First-principles data

Compound, Symmetry, Case, Theory, Remark, Average DOS within approximately ±0.2 eV of the Fermi level [states/eV per atom]
Al5Ag2Ni (11-20) surface, R3m, film 7.1 angstroms in thickness, DFT-LDA, "doubtful: the cells may differ in a second way, such as a distortion that only some of them made, so their differences needn't come from the stated change", 0.553